Simulation summary

amorphous Ta2O5 with 4.7 OH per nm², reaction O-H* + MoO2Cl2 → O-MoOCl2(OH)* at a full inhibitor layer of ethanol (bound by EtOH + OH* → C2H5O* + H2O; 4.7 per nm²), less one molecule per cell,, 1.27 nm² cell, gas at 10 Pa by transition-state theory on r2SCAN+rVV10 (remark: not checked against measurements; one patch of a glass that a learned potential made; the slab has a lower form; with estimated vibrations) → log10 of the prefactor of the reaction from the adsorbed state in s⁻¹ (400 °C) 13.2, log10 of the rate constant of the reaction from the adsorbed state in s⁻¹ (400 °C) 8.0
a-Si₃N₄ slab terminated by NH₂ (4.3 nm⁻²) and NH (4.3 nm⁻²), reaction Ru(tmm)(CO)3 → Ru(tmm)(CO)2* + CO (Ru(tmm)(CO)3 = tricarbonyl(trimethylenemethane)ruthenium) at a full inhibitor layer of butanoic acid (bound by nPrCOOH + NH2* → C4H7O2* + NH3; 4.3 per nm²), less one molecule per cell,, 10 Pa gas pressure, 1.16 nm² cell by transition-state theory on r2SCAN+rVV10 (remark: not checked against measurements; its edge-sharing tetrahedra may be unusually reactive; one patch of a glass that a learned potential made; the slab has a lower form; with estimated vibrations) → log10 of the prefactor of the reaction from the adsorbed state in s⁻¹ (250 °C) 13.5, log10 of the rate constant of the reaction from the adsorbed state in s⁻¹ (250 °C) -7.4
Cu2O(100) with 5.6 bridging OH per nm² (a model of copper's native oxide), reaction Ru(cymene)(chd) → C16H21Ru* + H* (by C-H scission; Ru(cymene)(chd) = (1,3-cyclohexadiene)(p-cymene)ruthenium), 1.43 nm² cell, gas at 10 Pa by transition-state theory on r2SCAN+rVV10 (remark: this method missed its lab check on sticking probabilities; a lower path may exist; crowded by its periodic images; with estimated vibrations) → log10 of the prefactor of the reaction from the adsorbed state in s⁻¹ (250 °C) 11.2, log10 of the rate constant of the reaction from the adsorbed state in s⁻¹ (250 °C) -3.1
a-SiO₂ in the dried state (surface concentration of free OH: 1.4/nm²) with Si sites that are strained and exposed, reaction [C6H5N]H* + MoO2Cl2 → [C6H5N]MoO2Cl* + HCl at a full inhibitor layer of aniline (bound by aniline → C6H6N* + H*; 1.4 per nm²), less one molecule per cell,, 10 Pa gas pressure, 1.45 nm² cell by transition-state theory on r2SCAN+rVV10 (remark: not checked against measurements; one patch of a glass that a learned potential made; the slab has a lower form; with estimated vibrations) → log10 of the prefactor of the reaction from the adsorbed state in s⁻¹ (400 °C) 13.2, log10 of the rate constant of the reaction from the adsorbed state in s⁻¹ (400 °C) 3.0
hydroxylated m-ZrO₂(1̄11) with 4.5 bridging OH/nm², reaction [C2H3O2]* + Zr(NMe2)4 → NMe2* + [C2H3O2]Zr(NMe2)3* (Zr(NMe2)4 = tetrakis(dimethylamido)zirconium) at a full inhibitor layer of acetic acid (bound by AcOH + OH* → C2H3O2* + H2O; 4.5 per nm²), less one molecule per cell,, 10 Pa gas pressure, 1.33 nm² cell by transition-state theory on r2SCAN+rVV10 (remark: not checked against measurements; from a constrained structure, not a true saddle; the constraint may raise the top; with estimated vibrations) → log10 of the prefactor of the reaction from the adsorbed state in s⁻¹ (250 °C) 13.1, log10 of the rate constant of the reaction from the adsorbed state in s⁻¹ (250 °C) 1.3
clean W(110) surface, reaction [S]* + SiH3(NiPr2) → NiPr2* + [S]SiH3 (SiH3(NiPr2) = (diisopropylamino)silane) at a full inhibitor layer of butanethiol (bound by BuSH → C4H9* + S* + ½ H2; 2.7 per nm²), 10 Pa gas pressure, 1.48 nm² cell by transition-state theory on r2SCAN+rVV10 (remark: not checked against measurements; from a constrained structure, not a true saddle; with estimated vibrations) → log10 of the prefactor of the reaction from the adsorbed state in s⁻¹ (250 °C) 13.1, log10 of the rate constant of the reaction from the adsorbed state in s⁻¹ (250 °C) -31.9
clean TiN (100) facet, reaction AlMe2(OiPr) → AlMe2* + OiPr* (AlMe2(OiPr) = isopropoxodimethylaluminium), 10 Pa gas pressure, 1.16 nm² cell by transition-state theory on r2SCAN+rVV10 (remark: this method missed its lab check on sticking probabilities; with estimated vibrations) → log10 of the prefactor of the reaction from the adsorbed state in s⁻¹ (250 °C) 12.0, log10 of the rate constant of the reaction from the adsorbed state in s⁻¹ (250 °C) -8.2
clean Mo(110) surface, reaction [CH3O3S]* + MoO2Cl2 → Cl* + [CH3O3S]MoO2Cl* at a full inhibitor layer of methanesulfonic acid (bound by MeSO3H → CH3SO3* + ½ H2; 5.9 per nm²), 10 Pa gas pressure, 1.54 nm² cell by transition-state theory on r2SCAN+rVV10 (remark: not checked against measurements; the top may be a constrained point on the way into the layer; with estimated vibrations) → log10 of the prefactor of the reaction from the adsorbed state in s⁻¹ (400 °C) 13.2, log10 of the rate constant of the reaction from the adsorbed state in s⁻¹ (400 °C) -1.2